First-principles data

With r2SCAN meta-GGA, we obtain for Mg3IrPt2In3 (space group P-62m) a volume of 18.5 Å³ per atom. Calculations on Ba3SnN (space group Pm-3m) with r2SCAN+rVV10 yield a volume of 33.3 Å³ per atom. With r2SCAN meta-GGA, we obtain for CaPdZn2 (space group Pnma) a volume of 19.0 Å³ per atom. With r2SCAN meta-GGA, we obtain for SrPd4Cu2Ga (space group R-3m) a volume of 17.2 Å³ per atom. With r2SCAN+rVV10, we obtain for C12H9BrCl2N2O4 (space group P-1) a volume of 11.7 Å³ per atom. With r2SCAN+U, we obtain for Cu3Co4ZrO12 (space group Im-3) a volume of 8.8 Å³ per atom. Calculations on Y5Co2Ge (space group I4/mcm) with r2SCAN meta-GGA yield a volume of 23.8 Å³ per atom. With r2SCAN meta-GGA, we obtain for Ca3Zn4Ge4 (space group Immm) a volume of 19.5 Å³ per atom.